Computed values

VMo3Se7Te (space group Cm), I incorporated on the Se sublattice (I_Se) (site 3 of 5), on 1 of 28 sublattice sites; r2SCAN+D3(BJ); ΔE_sub: 0.51 eV
Sr2ZnSb2 (space group Ibam); r2SCAN meta-GGA; heat of formation: -1.02 eV per atom
InZn3ScO6 (space group R3m), Cd incorporated on the In sublattice (Cd_In), on 1 of 4 sublattice sites; r2SCAN meta-GGA; total magnetic moment per cell: 0.999 μ_B; maximum atom-resolved spin moment: 0.137 μ_B
MoV3 (space group Cmcm); PET-OMat-S (machine-learned potential); volume: 14.0 A^3/atom
Co9Nb2Ta (space group P4/mmm), neutral Co-on-Ta antisite (Co_Ta), 48-atom supercell; r2SCAN meta-GGA; density of states within about 0.4 eV of the Fermi energy: 0.626 states/eV per atom; spin polarization near EF: -71.11 %; total magnetic moment per cell: 27.86 μ_B; maximum atom-resolved spin moment: 2.086 μ_B
AgAuPt2Sc4 (space group R-3m), (11-20)-oriented surface, t_film = 7.0 Å; HSE06 hybrid DFT; theoretical band gap: 0.00 eV
Al2Cu3Ti (space group P6_3/mmc), In incorporated on the Al sublattice (In_Al), on 1 of 12 sublattice sites; HSE06 hybrid DFT; density of states within about 0.4 eV of the Fermi energy: 0.367 states/eV per atom
Au5Cu3Sn8 (space group P3m1), Pb substituting for Sn (site 6 of 8), 1 in 24; BEEF-vdW; density of states within about 0.4 eV of the Fermi energy: 0.355 states/eV per atom